First-principles data

## CrThS3(111) slab [#62]
r²SCAN+rVV10 results
surface energy per unit area: 1.0 J/m²

## AgCdTeI(11-22) slab [#156]
r²SCAN+rVV10 results
surface energy per unit area: 0.3 J/m²

## Ag2CuAsS4 [I-42m], (111) surface
DFT (r2SCAN) results
remark: may be polar
surface energy per unit area: 0.3 J/m²

## CaAl2O4 [P21/c], (110) surface
DFT (r2SCAN) results
surface energy per unit area: 1.5 J/m²

## NbV2Si(211) slab [#131]
DFT (r2SCAN) results
surface energy per unit area: 2.3 J/m²

## Ba3Sc4O9(02-27) slab [#148]
DFT (r2SCAN) results
remark: perhaps lowered by a distortion
surface energy per unit area: 1.1 J/m²

## mackinawite (FeS) [#129], (001) slab
r²SCAN+rVV10 results
surface energy per unit area: 0.2 J/m²

## Zn2RhIr3S8 [P-43m], (110) surface
DFT (r2SCAN) results
remark: may be polar
surface energy per unit area: 1.2 J/m²

## Li4AlBO2N2(111) slab [#59]
DFT (r2SCAN) results
surface energy per unit area: 1.0 J/m²

## FeCo3Ni3B3 [P63mc], (0001) surface
DFT (r2SCAN) results
surface energy per unit area: 2.5 J/m²

## Cs8CrO5(N3)3F [P1], (100) surface, no spin
r²SCAN+rVV10 results
remark: perhaps lowered by a distortion
surface energy per unit area: 0.3 J/m²

## Ag2Mn4GeTe3(102) slab [#115]
r²SCAN+rVV10 results
remark: perhaps lowered by a distortion
surface energy per unit area: 0.5 J/m²